Computed values

Formula  Space group  System  Functional  Remark  Work function Φ [eV]  experiment
BaCa₂Sn  Cmcm  (110) face, 9.5 Å thick film  SOGGA  -  3.04  -
Ag₃Al  C2/c  (001) face, 9.4 Å thick film  LDA  -  4.88  -
ScNb2Si2  P4/mbm  (100) surface, 17.1 Å film  HSE06  -  3.81  -
Ti4Fe5Ga  P4/mmm  (101) surface, 8.6 Å film  PBEsol  -  3.79  -
Ca3PdAl3Ge2  P-62m  (10-10) surface, 12.0 Å film  PBEsol  -  3.03  -
Ti2In  P63/mmc  (11-20) surface, 4.7 Å film  HSE06  -  4.21  -
CaGa₅Sc₄  P4/mmm  (110) face, 9.5 Å thick film  HSE03  -  3.67  -
Ge₂TaZr₂  P4/mbm  (101) face, 9.9 Å thick film  rVV10  -  3.99  -
GaIrMgTi  F4̄3m  (110) face, 10.9 Å thick film  PBEsol  -  4.05  -
Ti2AlO5  Cmcm  (001) surface, 19.3 Å film  r2SCAN  -  3.18  -
Ba₂PdSr₃  Immm  (100) face, 8.8 Å thick film  r2SCAN+SOC  -  2.46  -
Au₂CuSc₃Zn₃  P6̄2m  (101̄0) face, 18.2 Å thick film  vdW-DF  -  3.25  -
MgPtAs  F-43m  (110) surface, 6.4 Å film  vdW-DF-cx  -  4.42  -
FeNi₂  I4/mmm  (110) face, 8.7 Å thick film  LDA  -  5.04  -
Sc3RuCo2Sn3  P-62m  (10-10) surface, 19.2 Å film  HSE06  doubtful  4.07  -
IrMn₂N  P6̄m2  (112̄0) face, 4.0 Å thick film  HSE06  -  3.97  -
2H-NbTe₂  -  free-standing 2D crystal, layer count 1  HISS  -  5.27  -
AgHfMgZr  P4mm  (110) face, 4.5 Å thick film  LDA  -  3.86  -
InMgSc₂  Pmmm  (110) face, 10.3 Å thick film  HSE06  -  3.89  -
Mo₂NbPt  Ama2  (110) face, 6.1 Å thick film  r2SCAN  -  4.20  -
CoRh  I4₁/amd  (101) face, 13.0 Å thick film  HSE06  doubtful  4.48  -
RuTi₄  R3̄m  (112̄0) face, 4.4 Å thick film  vdW-DF  -  3.61  -
rock-salt GaN  Fm-3m  (110) surface, 13.4 Å film  PBEsol  -  4.74  GaN (P63mc): work function = 4.1 eV
AuBaSn₃  I4mm  (100) face, 7.5 Å thick film  r2SCAN+SOC  -  3.77  -